DFT results

1. alpha-Al2O3 (R-3c), defect pair of Cu at an interstitial site and a N-for-O substitution: PBE0 (remark: N_O–Cu_i(+5) may not be converged) E_bind for N_{O}^{•••} + Cu_{i}^{••} ⇌ (N_{O}–Cu_{i})^{•••••} (positive means attraction) -1.68 eV
2. A-type La2O3, defect pair of a Ge-for-La substitution and a Ge-for-La substitution: HSE06 E_bind for Ge_{La}^{•} + Ge_{La}^{•} ⇌ (Ge_{La}–Ge_{La})^{••} (positive means attraction) -0.13 eV, E_bind for Ge_{La}′ + Ge_{La}^{•} ⇌ (Ge_{La}–Ge_{La})^{×} (positive means attraction) 0.69 eV, E_bind for Ge_{La}′ + Ge_{La}′ ⇌ (Ge_{La}–Ge_{La})′′ (positive means attraction) 0.35 eV
3. α-GaN, defect pair of a F-for-N substitution and a B-for-Ga substitution: HSE06 E_bind for B_{Ga}^{×} + F_{N}^{••} ⇌ (B_{Ga}–F_{N})^{••} (positive means attraction) 1.20 eV, E_bind for B_{Ga}^{×} + F_{N}^{×} ⇌ (B_{Ga}–F_{N})^{×} (positive means attraction) 1.17 eV
4. cubic Y2O3 (Ia-3), Ge on Y's site next to a vacancy of Y: PBE0 E_bind for Ge_{Y}^{•} + V_{Y}′′′ ⇌ (Ge_{Y}–V_{Y})′′ (positive means attraction) 1.29 eV
5. ZrSiO4 (I4_1/amd), defect pair of the Si vacancy and a P-for-Si substitution: HSE06 (remark: the host may rearrange around P_Si–v_Si(+3); P_Si–v_Si(+3) has rearranged away from the named sites; P_Si–v_Si can rearrange into a lower defect; a lower state of P_Si–v_Si(+3) may be missing; v_Si(0) can rearrange into a lower defect; the host may rearrange around v_Si(0); v_Si can rearrange into a lower defect) E_bind for P_{Si}^{•} + V_{Si}^{×} + 2 h⁺ ⇌ (P_{Si}–V_{Si})^{•••} (positive means attraction) 1.77 eV
6. zinc-blende CdTe (F-43m), defect pair of the Cd vacancy and a Na-for-Cd substitution: r2SCAN E_bind for Na_{Cd}′ + V_{Cd}^{×} ⇌ (Na_{Cd}–V_{Cd})′ (positive means attraction) 0.55 eV, E_bind for Na_{Cd}′ + V_{Cd}′′ ⇌ (Na_{Cd}–V_{Cd})′′′ (positive means attraction) -0.60 eV
7. h-BN (P63/mmc), vacancy of B next to a vacancy of N: PBE0 (remark: the host may rearrange around v_B–v_N(+1); v_B can rearrange into a lower defect) E_bind for V_{B}^{×} + V_{N}^{•} ⇌ (V_{B}–V_{N})^{•} (positive means attraction) 3.57 eV
8. rhombohedral perovskite LaAlO3, defect pair of a N-for-O substitution and a Hf-for-Al substitution: PBE0 (remark: Hf_Al–N_O(+5) is lower with its parts further apart; Hf_Al–N_O(+5) may not be converged) E_bind for Hf_{Al}^{•} + N_{O}^{••••} ⇌ (Hf_{Al}–N_{O})^{•••••} (positive means attraction) -0.89 eV
9. ferroelectric orthorhombic HfO2, defect pair of a Si-for-Hf substitution and a La-for-Hf substitution: PBE0 (remark: some electrons of La_Hf–Si_Hf(-3) may be the host's own) E_bind for La_{Hf}′ + Si_{Hf}′′ ⇌ (La_{Hf}–Si_{Hf})′′′ (positive means attraction) 0.11 eV
10. low quartz (SiO2), defect pair of H at an interstitial site and a S-for-O substitution: HSE06 (remark: the host may rearrange around S_O–H_i(+2)) E_bind for S_{O}^{•} + H_{i}^{•} ⇌ (S_{O}–H_{i})^{••} (positive means attraction) -1.03 eV
11. CaF2 (Fm-3m), Na on Ca's site next to O on F's site: HSE06 (remark: the host may rearrange around O_F(+2)) E_bind for Fermi level at the host's own trapped hole's level (positive means attraction) 1.13 eV
12. HfZrO4 (Pc), Al on Hf's site next to Si on Hf's site, an ordered alloy: r2SCAN E_bind for Al_{Hf}^{×} + Si_{Hf}^{×} ⇌ (Al_{Hf}–Si_{Hf})^{×} (positive means attraction) 0.75 eV, E_bind for Al_{Hf}′ + Si_{Hf}^{×} ⇌ (Al_{Hf}–Si_{Hf})′ (positive means attraction) 0.78 eV
13. cubic InP (F-43m), defect pair of the P vacancy and a C-for-P substitution: r2SCAN E_bind for C_{P}′ + V_{P}^{•••} ⇌ (C_{P}–V_{P})^{••} (positive means attraction) 0.89 eV, E_bind for C_{P}′ + V_{P}^{•} ⇌ (C_{P}–V_{P})^{×} (positive means attraction) 0.45 eV
14. cubic Sc2O3 (Ia-3), defect pair of the Sc vacancy and a Zr-for-Sc substitution: r2SCAN (remark: the host may rearrange around Zr_Sc–v_Sc(+2); the host may rearrange around v_Sc(+1)) E_bind for Zr_{Sc}^{•} + V_{Sc}^{•} ⇌ (Zr_{Sc}–V_{Sc})^{••} (positive means attraction) 0.14 eV
15. CuAu-I ordered In0.5Ga0.5As (P-4m2), defect pair of H at an interstitial site and a Te-for-As substitution, atomically ordered alloy: r2SCAN E_bind for Te_{As}^{•} + H_{i}^{•} ⇌ (Te_{As}–H_{i})^{••} (positive means attraction) -0.36 eV
16. cubic BAs (F-43m), defect pair of a C-for-As substitution and a C-for-As substitution: HSE06 E_bind for p-type limit, EF = Ev (positive means attraction) 0.03 eV, E_bind for EF = Ev + Eg/2 (positive means attraction) -0.73 eV, E_bind for n-type limit, EF = Ec (positive means attraction) -0.73 eV, E_bind for neutral defects (positive means attraction) 0.03 eV
17. monoclinic ZrO2, defect pair of F at an interstitial site and a C-for-O substitution: PBE0 (remark: C_O–F_i(+3) can rearrange into a lower defect; C_O–F_i can rearrange into a lower defect; the host may rearrange around C_O(+4); F_i can rearrange into a lower defect) E_bind for C_{O}^{••••} + F_{i}′ ⇌ (C_{O}–F_{i})^{•••} (positive means attraction) 2.41 eV
18. rutile SnO2 (P4_2/mnm), defect pair of an In-for-Sn substitution and an In-for-Sn substitution: PBE0 E_bind for In_{Sn}^{×} + In_{Sn}^{•} ⇌ (In_{Sn}–In_{Sn})^{•} (positive means attraction) 0.26 eV, E_bind for In_{Sn}^{×} + In_{Sn}^{×} ⇌ (In_{Sn}–In_{Sn})^{×} (positive means attraction) 0.32 eV, E_bind for In_{Sn}′ + In_{Sn}^{×} ⇌ (In_{Sn}–In_{Sn})′ (positive means attraction) 0.24 eV, E_bind for In_{Sn}′ + In_{Sn}′ ⇌ (In_{Sn}–In_{Sn})′′ (positive means attraction) -0.39 eV
19. InGaZnO4 (P2/m), defect pair of a Sn-for-In substitution and a F-for-O substitution, atomically ordered alloy: r2SCAN E_bind for F_{O}^{•} + Sn_{In}^{•} ⇌ (F_{O}–Sn_{In})^{••} (positive means attraction) -0.56 eV
20. β-Ga2O3, defect pair of a Be-for-Ga substitution and a Be-for-Ga substitution: r2SCAN (remark: the host may rearrange around Be_Ga–Be_Ga(+2)) E_bind for Be_{Ga}^{•} + Be_{Ga}^{•} ⇌ (Be_{Ga}–Be_{Ga})^{••} (positive means attraction) -0.01 eV
21. cuprite Cu2O, defect pair of a N-for-O substitution and a Mg-for-Cu substitution: HSE06 (remark: Mg_Cu–N_O(+1) has rearranged away from the named sites) E_bind for p-type limit, EF = Ev (positive means attraction) 0.49 eV
22. C (Fd-3m), N on C's site next to N on C's site: HSE06 E_bind for N_{C}^{×} + N_{C}^{•} ⇌ (N_{C}–N_{C})^{•} (positive means attraction) 1.76 eV, E_bind for N_{C}^{×} + N_{C}^{×} ⇌ (N_{C}–N_{C})^{×} (positive means attraction) 3.97 eV
23. 4H-SiC, defect pair of O at an interstitial site and a Mg-for-Si substitution: HSE06 E_bind for Mg_{Si}^{×} + O_{i}^{•} ⇌ (Mg_{Si}–O_{i})^{•} (positive means attraction) 1.73 eV, E_bind for Mg_{Si}^{×} + O_{i}^{×} ⇌ (Mg_{Si}–O_{i})^{×} (positive means attraction) 1.81 eV, E_bind for Mg_{Si}′ + O_{i}^{×} ⇌ (Mg_{Si}–O_{i})′ (positive means attraction) 1.54 eV, E_bind for Mg_{Si}′′ + O_{i}^{×} ⇌ (Mg_{Si}–O_{i})′′ (positive means attraction) 0.30 eV
24. rutile (TiO2), defect pair of a F-for-O substitution and a F-for-O substitution: HSE06 (remark: sensitive to the host's soft mode) E_bind for F_{O}^{•} + F_{O}^{•} ⇌ (F_{O}–F_{O})^{••} (positive means attraction) 0.07 eV, E_bind for F_{O}^{×} + F_{O}^{×} ⇌ (F_{O}–F_{O})^{×} (positive means attraction) 0.03 eV
25. Ge-I, defect pair of a substitutional Sn atom and a substitutional Ga atom: r2SCAN E_bind for Ga_{Ge}′ + Sn_{Ge}^{×} ⇌ (Ga_{Ge}–Sn_{Ge})′ (positive means attraction) -0.08 eV
26. zinc-blende GaAs, defect pair of a Be-for-Ga substitution and a B-for-Ga substitution: r2SCAN E_bind for B_{Ga}^{×} + Be_{Ga}′ ⇌ (B_{Ga}–Be_{Ga})′ (positive means attraction) -0.04 eV
27. rutile GeO2 (P42/mnm), F on O's site next to N on O's site: HSE06 (remark: F_O–N_O(+6) may not be converged; the host may rearrange around F_O–N_O(+6); N_O(+5) can rearrange into a lower defect; N_O(+5) may not be converged; the host may rearrange around N_O(+5)) E_bind for F_{O}^{•} + N_{O}^{•••••} ⇌ (F_{O}–N_{O})^{••••••} (positive means attraction) -1.08 eV
28. HfSiO4 (I4_1/amd), defect pair of H at an interstitial site and a N-for-O substitution: PBE0 E_bind for N_{O}^{•} + H_{i}^{•} ⇌ (N_{O}–H_{i})^{••} (positive means attraction) 0.45 eV, E_bind for N_{O}′ + H_{i}^{•} ⇌ (N_{O}–H_{i})^{×} (positive means attraction) 2.11 eV
29. wurtzite AlN (P6_3mc), defect pair of a native N interstitial and a native N interstitial: r2SCAN (remark: the host may rearrange around N_i–N_i(-4); N_i–N_i(-4) may not be converged) E_bind for N_{i}′′′ + N_{i}′ ⇌ (N_{i}–N_{i})′′′′ (positive means attraction) -0.21 eV
30. diamond cubic Si, defect pair of Mn at an interstitial site and a substitutional Ga atom: HSE06 E_bind for Ga_{Si}′ + Mn_{i}^{••} ⇌ (Ga_{Si}–Mn_{i})^{•} (positive means attraction) 1.13 eV, E_bind for Ga_{Si}′ + Mn_{i}^{•} ⇌ (Ga_{Si}–Mn_{i})^{×} (positive means attraction) 0.65 eV
31. cubic ZnTe, defect pair of the Zn vacancy and a N-for-Te substitution: HSE06 (remark: N_Te–v_Zn can rearrange into a lower defect) E_bind for EF = Ev + Eg/2 (positive means attraction) -0.79 eV, E_bind for n-type limit, EF = Ec (positive means attraction) -1.21 eV, E_bind for neutral defects (positive means attraction) 0.34 eV
32. 2H-WS2 (P63/mmc), C on S's site next to Nb on W's site: r2SCAN E_bind for C_{S}^{×} + Nb_{W}′ ⇌ (C_{S}–Nb_{W})′ (positive means attraction) -0.24 eV, E_bind for C_{S}′ + Nb_{W}′ ⇌ (C_{S}–Nb_{W})′′ (positive means attraction) -0.78 eV